Computed values

r2SCAN+rVV10 gives the reaction PH3(g) → PH2* + H* (dissociative adsorption; PH2 goes to the Ga atom and H to the As atom) at two bonded surface atoms (bare Ga and bare As) on clean GaAs(110) (1.35 nm² cell) a Bader charge of reacting As (TS) of -0.61 e, a Bader charge of reacting Ga (TS) of 0.75 e, a Bader charge of reacting P (TS) of 0.81 e and a Bader charge of reacting H (TS) of 0.02 e.